Calculated properties

We ran r2SCAN on wurtzite beryllium oxide (#186) and found that its lattice parameter a is 2.690 angstrom, its length of lattice vector c is 4.370 angstrom, its D_calc is 3.032 g cm⁻³, its mean NN distance is 1.643 angstrom, its shortest Be nearest-neighbour distance is 1.643 angstrom and its longest center-to-vertex distance in the Be coordination polyhedron is 1.651 angstrom. As measured, BeO (P63mc) has a = 2.698, c = 4.379 Å (wurtzite) and a density of 3 g/cm³ (alpha, hexagonal).
We ran r2SCAN on ScRh3B2 (P6/mmm) (on the lattice of YRh3B2) and found that its D(E) averaged from about 0.2 eV below to about 0.2 eV above E_F is 0.388 states/eV per atom, its direction-averaged ω_p is 4.735 eV, its free-carrier plasma energy in the ab plane is 2.832 eV, its Drude plasma energy ħω_p along the c axis is 7.157 eV, its ρ_0λ averaged over transport directions is 12.72 10⁻¹⁶ Ω m² and its in-plane ρλ product is 29.09 10⁻¹⁶ Ω m².
We ran r2SCAN on orthorhombic SnSi7 (#38) (uniaxially strained by +2.25% along [001]) (remark: without LO-TO splitting) and found that its top zone-centre optical mode is 490 cm⁻¹.
We ran LDA on ZnGeP2 (P-4m2) (remark: doubtful: the gap is so narrow that the bands may be crossed or inverted) and found that its computed bandgap is 0.05 eV. Measurements on ZnGeP2 (chalcopyrite, I-42d) find a band gap of 2.2 eV (298 K).
When hexagonal SrMg3Cu2 (#191) is calculated with PET-OMat-S (machine-learned potential), the cell volume per atom is 22.3 Å³ per atom.
We ran SevenNet-0 (machine-learned potential) on Ba3SrAg4Se6 (Cm) and found that its G_H is 15.01 GPa, its Hill Young's modulus E_H is 39.74 GPa, its max. Γ phonon freq. (computed cell) is 145.8 cm⁻¹, its excess enthalpy over a mechanical mixture of C2/m Ba2Ag2Se3 and C2/m Sr2Ag2Se3 is -5.671 meV per atom, its ν_H is 0.324 and its isotropic aggregate V_P is 3.141 km/s.
We ran HSE06 on orthorhombic RuFeO3 (#38) (remark: not the ground state; doubtful: it includes the strain energy of another functional's geometry) and found that its formation enthalpy is -1.19 eV/atom.
When KBeP (P63/mmc) is calculated with HSE06, the computed bandgap is 1.88 eV.
We ran PET-MAD-S 1.6 (machine-learned potential) on triclinic Cu2TlAlS3Se (#1) and found that its lowest zone-center optical phonon frequency (negative if imaginary) is 63.29 cm⁻¹.
We ran LDA on rhombohedral barium germanate (BaGeO3) (#148) ((11-20) plane strained biaxially by +0.5%) and found that its computed bandgap is 3.31 eV.
When tetragonal CdAg2SnTe4 (#121) is calculated with HSE06, the computed minimum direct energy gap is 0.606 eV and the hole conductivity effective mass (directional harmonic mean) is 0.171 m_0.
When HfRuIrGa (F-43m) is calculated with PET-OMAD-S (machine-learned potential), the compression modulus is 219 GPa.
When BaAg3Ge (I4mm) is calculated with HSE06 (remark: without LO-TO splitting), the top zone-centre optical mode is 188 cm⁻¹.
We ran PET-OMat-S (machine-learned potential) on Sc2AuAg3 (P4mm) and found that its compression modulus is 93 GPa.
We ran MS-PBEl on tetragonal TiRh2Al3 (#123) ((001) plane strained biaxially by +0.75%) and found that its cell volume per atom is 14.4 Å³ per atom.
We ran PBEsol on orthorhombic Mn2Fe3 (#69) and found that its longest center-to-vertex distance in the Mn coordination polyhedron is 2.425 angstrom.